DFT results

We ran r2SCAN on PrAu2Si2 [I4/mmm] (remark: 4f moments left out) and found that its magnetic moment is 0.0 Bohr magnetons per atom.
We ran r2SCAN on orthorhombic Y2Ni2Al [Immm, no. 71] and found that its magnetic moment is 0.0 Bohr magnetons per atom.
We ran r²SCAN+rVV10 on tetragonal Bi3O2S2Cl [I4mm, no. 107] and found that its magnetic moment is 0.0 Bohr magnetons per atom.
When hexagonal LiPt2Cu [P-6m2, no. 187] is calculated with r2SCAN, the magnetic moment is 0.0 Bohr magnetons per atom.
When tetragonal KAgCl2 [P4/mmm, no. 123] is calculated with r²SCAN+rVV10, the magnetic moment is 0.0 Bohr magnetons per atom.
When Ca2PdPt2 [Immm] is calculated with PBEsol, the magnetic moment is 0.0 Bohr magnetons per atom.
We ran r2SCAN on tetragonal NaNdO2 [I4_1/amd, no. 141] (remark: 4f moments left out) and found that its magnetic moment is 0.0 Bohr magnetons per atom.
We ran r²SCAN+rVV10 on Cs3AuSn4 [Pmmn] and found that its magnetic moment is 0.0 Bohr magnetons per atom.
When cubic K2RhInH6 [Fm-3m, no. 225] is calculated with HSE06, the magnetic moment is 0.0 Bohr magnetons per atom.
When monoclinic Na2H(OH) [Cm, no. 8] is calculated with PBEsol, the magnetic moment is 0.0 Bohr magnetons per atom.
We ran r²SCAN+rVV10 on trigonal K4Hg3Sn3F18 [P-3, no. 147] and found that its magnetic moment is 0.0 Bohr magnetons per atom.
We ran PBEsol on rhombohedral Bi4Se3 [R-3m, no. 166] and found that its magnetic moment is 0.0 Bohr magnetons per atom.